Calculated properties

- Sr2Si5N8 (Pmn2_1): DFT (r2SCAN) K/G 1.73, speed of sound (longitudinal) 8.75 km s⁻¹, transverse speed of sound 5.00 km s⁻¹, mean sound velocity vm 5.55 km s⁻¹, Debye temperature θD 719 K, lower limit of lattice thermal conductivity 2.0 W/(m K)
- Al3BC3 (P6_3/mmc): DFT (r2SCAN) K/G 2.55, speed of sound (longitudinal) 9.53 km s⁻¹, transverse speed of sound 4.83 km s⁻¹, mean sound velocity vm 5.42 km s⁻¹, Debye temperature θD 718 K, lower limit of lattice thermal conductivity 2.1 W/(m K)
- Zr3Ru2Au (P4/mmm): DFT (r2SCAN) (remark: metallic, and in good metals electrons carry most of the heat) K/G 3.00, speed of sound (longitudinal) 4.91 km s⁻¹, transverse speed of sound 2.36 km s⁻¹, mean sound velocity vm 2.65 km s⁻¹, Debye temperature θD 300 K, lower limit of lattice thermal conductivity 0.77 W/(m K)
- NiCr2TiO6 (R3): r2SCAN+U K/G 2.07, speed of sound (longitudinal) 8.40 km s⁻¹, transverse speed of sound 4.55 km s⁻¹, mean sound velocity vm 5.08 km s⁻¹, Debye temperature θD 704 K, lower limit of lattice thermal conductivity 2.1 W/(m K)
- CuNi(SO4)2 (P2_1/c): r2SCAN+U K/G 1.68, speed of sound (longitudinal) 6.00 km s⁻¹, transverse speed of sound 3.45 km s⁻¹, mean sound velocity vm 3.84 km s⁻¹, Debye temperature θD 509 K, lower limit of lattice thermal conductivity 1.4 W/(m K)
- Y2AuGa (P2_1/m): DFT (r2SCAN) (remark: metallic, and in good metals electrons carry most of the heat) K/G 1.98, speed of sound (longitudinal) 4.16 km s⁻¹, transverse speed of sound 2.28 km s⁻¹, mean sound velocity vm 2.55 km s⁻¹, Debye temperature θD 263 K, lower limit of lattice thermal conductivity 0.58 W/(m K)
- YRhIr2Ga4 (R-3m): DFT (r2SCAN) (remark: metallic, and in good metals electrons carry most of the heat) K/G 2.24, speed of sound (longitudinal) 4.55 km s⁻¹, transverse speed of sound 2.41 km s⁻¹, mean sound velocity vm 2.69 km s⁻¹, Debye temperature θD 316 K, lower limit of lattice thermal conductivity 0.81 W/(m K)
- La2MgTiO6 (P21/c): DFT (r2SCAN) K/G 1.74, speed of sound (longitudinal) 6.79 km s⁻¹, transverse speed of sound 3.87 km s⁻¹, mean sound velocity vm 4.30 km s⁻¹, Debye temperature θD 556 K, lower limit of lattice thermal conductivity 1.5 W/(m K)
- La2CuAl3 (P6_3/mmc): DFT (r2SCAN) (remark: metallic, and in good metals electrons carry most of the heat) K/G 1.88, speed of sound (longitudinal) 4.75 km s⁻¹, transverse speed of sound 2.65 km s⁻¹, mean sound velocity vm 2.95 km s⁻¹, Debye temperature θD 317 K, lower limit of lattice thermal conductivity 0.73 W/(m K)
- SrCaFe(PO4)2 (P-1): r2SCAN+U K/G 2.18, speed of sound (longitudinal) 5.96 km s⁻¹, transverse speed of sound 3.18 km s⁻¹, mean sound velocity vm 3.55 km s⁻¹, Debye temperature θD 453 K, lower limit of lattice thermal conductivity 1.3 W/(m K)
- Sr3Pt7Si2 (R-3m): DFT (r2SCAN) (remark: metallic, and in good metals electrons carry most of the heat) K/G 2.30, speed of sound (longitudinal) 4.04 km s⁻¹, transverse speed of sound 2.12 km s⁻¹, mean sound velocity vm 2.37 km s⁻¹, Debye temperature θD 265 K, lower limit of lattice thermal conductivity 0.65 W/(m K)
- D022-scandium trialuminide (I4/mmm): DFT (r2SCAN) (remark: metallic, and in good metals electrons carry most of the heat) K/G 1.23, speed of sound (longitudinal) 7.93 km s⁻¹, transverse speed of sound 4.96 km s⁻¹, mean sound velocity vm 5.46 km s⁻¹, Debye temperature θD 625 K, lower limit of lattice thermal conductivity 1.5 W/(m K)
- CaAgIn3 (I4mm): DFT (r2SCAN) (remark: metallic, and in good metals electrons carry most of the heat) K/G 2.23, speed of sound (longitudinal) 3.62 km s⁻¹, transverse speed of sound 1.92 km s⁻¹, mean sound velocity vm 2.14 km s⁻¹, Debye temperature θD 217 K, lower limit of lattice thermal conductivity 0.48 W/(m K)
- Y5Mn2Te2 (Cmcm): r2SCAN+rVV10 (remark: metallic, and in good metals electrons carry most of the heat) K/G 1.71, speed of sound (longitudinal) 4.33 km s⁻¹, transverse speed of sound 2.48 km s⁻¹, mean sound velocity vm 2.76 km s⁻¹, Debye temperature θD 276 K, lower limit of lattice thermal conductivity 0.58 W/(m K)
- C24H20Br2N2O4 (P-1): r2SCAN+rVV10 K/G 1.83, speed of sound (longitudinal) 3.32 km s⁻¹, transverse speed of sound 1.86 km s⁻¹, mean sound velocity vm 2.07 km s⁻¹, Debye temperature θD 287 K, lower limit of lattice thermal conductivity 0.84 W/(m K)
- Ti5NbSb2 (P-4m2): DFT (r2SCAN) (remark: metallic, and in good metals electrons carry most of the heat) K/G 2.02, speed of sound (longitudinal) 5.65 km s⁻¹, transverse speed of sound 3.09 km s⁻¹, mean sound velocity vm 3.44 km s⁻¹, Debye temperature θD 391 K, lower limit of lattice thermal conductivity 0.96 W/(m K)
- C7H10CoN2O11 (P-1): r2SCAN+U+rVV10 K/G 2.16, speed of sound (longitudinal) 4.46 km s⁻¹, transverse speed of sound 2.38 km s⁻¹, mean sound velocity vm 2.66 km s⁻¹, Debye temperature θD 381 K, lower limit of lattice thermal conductivity 1.2 W/(m K)
- Ba5PbS6 (C2/m): r2SCAN+rVV10 K/G 1.84, speed of sound (longitudinal) 4.19 km s⁻¹, transverse speed of sound 2.35 km s⁻¹, mean sound velocity vm 2.62 km s⁻¹, Debye temperature θD 246 K, lower limit of lattice thermal conductivity 0.50 W/(m K)
- YAgF4 (P4/mmm): DFT (r2SCAN) K/G 2.74, speed of sound (longitudinal) 4.96 km s⁻¹, transverse speed of sound 2.46 km s⁻¹, mean sound velocity vm 2.76 km s⁻¹, Debye temperature θD 339 K, lower limit of lattice thermal conductivity 0.94 W/(m K)
- Ba2SrYO4 (P2/m): DFT (r2SCAN) (remark: metallic, and in good metals electrons carry most of the heat) K/G 1.77, speed of sound (longitudinal) 5.34 km s⁻¹, transverse speed of sound 3.03 km s⁻¹, mean sound velocity vm 3.37 km s⁻¹, Debye temperature θD 384 K, lower limit of lattice thermal conductivity 0.93 W/(m K)
- MgV2Ru3 (P4/mmm): DFT (r2SCAN) (remark: metallic, and in good metals electrons carry most of the heat) K/G 1.76, speed of sound (longitudinal) 6.34 km s⁻¹, transverse speed of sound 3.60 km s⁻¹, mean sound velocity vm 4.01 km s⁻¹, Debye temperature θD 496 K, lower limit of lattice thermal conductivity 1.3 W/(m K)
- Cs2UO4 (cesium monouranate) (I4/mmm): DFT (r2SCAN) K/G 1.93, speed of sound (longitudinal) 3.50 km s⁻¹, transverse speed of sound 1.94 km s⁻¹, mean sound velocity vm 2.16 km s⁻¹, Debye temperature θD 234 K, lower limit of lattice thermal conductivity 0.54 W/(m K)
- C22H22Cl2S2 (P-1): r2SCAN+rVV10 K/G 2.76, speed of sound (longitudinal) 3.56 km s⁻¹, transverse speed of sound 1.76 km s⁻¹, mean sound velocity vm 1.98 km s⁻¹, Debye temperature θD 278 K, lower limit of lattice thermal conductivity 0.88 W/(m K)
- ScNi4Al3 (R-3m): DFT (r2SCAN) (remark: metallic, and in good metals electrons carry most of the heat) K/G 2.25, speed of sound (longitudinal) 6.43 km s⁻¹, transverse speed of sound 3.40 km s⁻¹, mean sound velocity vm 3.80 km s⁻¹, Debye temperature θD 485 K, lower limit of lattice thermal conductivity 1.4 W/(m K)